{"compound": "4H-silicon carbide", "system": "palladium substituting for silicon (PdSi), h configuration on the Si sublattice, M(q = +1) = 1 μ_B, M(q = 0) = 2 μ_B", "method": "HSE06", "remark": "such values missed their lab check", "luminescence band width at 0 K for capture of an electron by the defect with charge +1 [eV]": 0.34, "emission FWHM at 0 K for hole capture in charge state 0 [eV]": 0.33}
{"compound": "α-quartz SiO2", "space_group": "P3221", "system": "Sn on Si's site next to a vacancy of O, net spin 1 μB at charge -1 and 0 μB at charge -2", "method": "HSE06", "remark": "the same atoms are lower as another defect; such values missed their lab check", "emission FWHM at 0 K for hole capture in charge state -2 [eV]": 0.58}
{"compound": "monoclinic hafnia", "space_group": "P21/c", "system": "palladium substituting for hafnium (PdHf), net spin moment: 0 μB for charge -2, 1 μB for charge -3", "method": "DD-r2SCAN", "remark": "the host also self-traps holes; such values missed their lab check", "emission FWHM at 0 K for hole capture in charge state -3 [eV]": 0.61}
{"compound": "diamond cubic Si", "space_group": "Fd-3m", "system": "interstitial Re, net spin 1 μB at charge 0 and 2 μB at charge -1", "method": "HISS", "remark": "the spin is unsure; such values missed their lab check", "emission FWHM at 0 K for hole capture in charge state -1 [eV]": 0.07}
{"compound": "wurtzite GaN", "space_group": "P63mc", "system": "Tc on Ga's site, net spin 2 μB at charge +2 and 1 μB at charge +1", "method": "HISS", "remark": "such values missed their lab check", "luminescence band width at 0 K for capture of an electron by the defect with charge +2 [eV]": 0.43, "emission FWHM at 0 K for hole capture in charge state +1 [eV]": 0.43}
{"compound": "germanium-I", "system": "carbon–vacancy pair (CGe–VGe), net spin moment: 1 μB for charge -1, 2 μB for charge -2", "method": "HISS", "remark": "the spin is unsure; such values missed their lab check", "luminescence band width at 0 K for capture of an electron by the defect with charge -1 [eV]": 0.09, "emission FWHM at 0 K for hole capture in charge state -2 [eV]": 0.06}
{"compound": "β-silicon nitride", "system": "silicon vacancy (VSi), net spin moment: 1 μB for charge -3, 0 μB for charge -4", "method": "DD-r2SCAN", "remark": "an unsure charge correction; such values missed their lab check", "luminescence band width at 0 K for capture of an electron by the defect with charge -3 [eV]": 0.65, "emission FWHM at 0 K for hole capture in charge state -4 [eV]": 0.59}
{"compound": "HfZrO4", "space_group": "Pc", "system": "vacancy of O, on the O site with 2 Hf + 2 Zr neighbours at a mean 2.19 Å, net spin 1 μB at charge +1 and 0 μB at charge 0, in a metastable form at charge +1", "method": "DD-r2SCAN", "remark": "such values missed their lab check", "luminescence band width at 0 K for capture of an electron by the defect with charge +1 [eV]": 0.48}
{"compound": "IGZO", "space_group": "P2/m", "system": "osmium substituting for gallium (OsGa), cation-ordered cell, M = 1 μB at charge +2, M = 0 μB at charge +1", "method": "DD-r2SCAN", "remark": "the spin is unsure; such values missed their lab check", "emission FWHM at 0 K for hole capture in charge state +1 [eV]": 0.49}
{"compound": "beta-gallium(III) oxide", "space_group": "C2/m", "system": "chromium substituting for gallium (CrGa), Ga site, CN = 4 (O), d_avg = 1.84 Å, M = 0 μB (q = +3), 1 μB (q = +2)", "method": "DD-r2SCAN", "remark": "such values missed their lab check", "luminescence band width at 0 K for capture of an electron by the defect with charge +3 [eV]": 0.59}
{"compound": "monoclinic ZrO2", "space_group": "P21/c", "system": "Te on O's site, on the O site with 3 Zr neighbours at a mean 2.09 Å, net spin 1 μB at charge +1 and 0 μB at charge 0", "method": "HISS", "remark": "it has rearranged away from the named sites; one charge is never the lowest (negative U); the host also self-traps holes; such values missed their lab check", "emission FWHM at 0 K for hole capture in charge state 0 [eV]": 0.45}
{"compound": "zinc-blende SiGe", "space_group": "F-43m", "system": "Ga on Si's site next to a vacancy of Si, an ordered alloy, net spin 0 μB at charge -1 and 1 μB at charge -2", "method": "r2SCAN", "remark": "the same atoms are lower as another defect; the spin is unsure; the pair isn't bound at some charges; such values missed their lab check", "luminescence band width at 0 K for capture of an electron by the defect with charge -1 [eV]": 0.08, "emission FWHM at 0 K for hole capture in charge state -2 [eV]": 0.06}